Calculated properties

Task: estimate the HSE06 hybrid DFT result for Fe$_4$O(PO$_4$)$_2$ (space group P2$_1$/c, monoclinic).
Answer: largest magnitude of the magnetisation integrated over one Fe-centred atomic sphere 3.50 μ_B

Task: estimate the HSE06 hybrid DFT result for farringtonite-type MgCo$_2$(PO$_4$)$_2$.
Answer: largest magnitude of the magnetisation integrated over one Co-centred atomic sphere 2.57 μ_B

Q: What does HSE06 hybrid DFT give for Ra2UZrO6 (space group Fm-3m)?
A: The largest magnitude of the magnetisation integrated over one U-centred atomic sphere is 1.66 μ_B.

Task: estimate the HSE06 hybrid DFT result for Pb$_2$Ni(PO$_4$)$_2$ (space group P2$_1$/c, monoclinic).
Answer: largest magnitude of the magnetisation integrated over one Ni-centred atomic sphere 1.73 μ_B

Q: What does HSE06 hybrid DFT give for Rb$_2$HgF$_5$ (space group C2/c, monoclinic)?
A: The largest magnitude of the magnetisation integrated over one Hg-centred atomic sphere is 0.36 μ_B and the largest magnitude of the magnetisation integrated over one F-centred atomic sphere is 0.17 μ_B.

Task: estimate the HSE06 hybrid DFT result for Sr$_3$TiTa$_2$O$_9$ (space group C2/m, monoclinic).
Answer: largest magnitude of the magnetisation integrated over one Ti-centred atomic sphere 0.67 μ_B

Task: estimate the HSE06 hybrid DFT result for LaCe$_3$Pm$_2$N$_6$ (space group C2/m, monoclinic) (remark: 4f moments left out).
Answer: largest magnitude of the magnetisation integrated over one Ce-centred atomic sphere 0.78 μ_B

Task: estimate the HSE06 hybrid DFT result for SnV$_5$(PO$_4$)$_6$ (space group P1, triclinic).
Answer: largest magnitude of the magnetisation integrated over one V-centred atomic sphere 2.23 μ_B